Simulation summary

Task: estimate the PBEsol result for interstitial Si in cubic Y2O3 (Ia-3) (in the lowest form on its migration path) (remark: not checked against measurements).
Answer: relaxation volume (charge +4, Fermi level at the valence band top) 21.7 Å³ and relaxation volume (charge +4, Fermi level at the conduction band bottom) 38.1 Å³

Task: estimate the r2SCAN result for an O–H defect pair (O_N–Hᵢ) in sinoite (disilicon dinitride oxide) (charge-state-specific ground-state geometry) (remark: not checked against measurements).
Answer: relaxation volume (charge 0) 4.7 Å³, slope of the formation energy with tensile biaxial strain in the (001) plane (charge 0) -104 meV/% and slope of the formation energy with tensile strain under uniaxial stress along [100] (charge 0) -5 meV/%

Q: What does RPBE give for a Rh-for-Ti substitution (Rh_Ti) in rocksalt titanium nitride (remark: not checked against measurements)?
A: The relaxation volume is 2.1 Å³, the slope of the formation energy with tensile biaxial strain in the (001) plane is -54 meV/% and the slope of the formation energy with tensile strain under uniaxial stress along [100] is -22 meV/%.

Task: estimate the r2SCAN result for a Co-for-Ti substitution (Co_Ti) in C54 titanium disilicide (remark: not checked against measurements).
Answer: relaxation volume -7.7 Å³, slope of the formation energy with tensile biaxial strain in the (001) plane 124 meV/% and slope of the formation energy with tensile strain under uniaxial stress along [100] 74 meV/%